DFT results

Compound, Space group, Theory, First-step mass gain due to Fe uptake [%]
CaU2N4, R-3m, "a search for the first reaction (r2SCAN), in part estimated by learned potentials", 12.2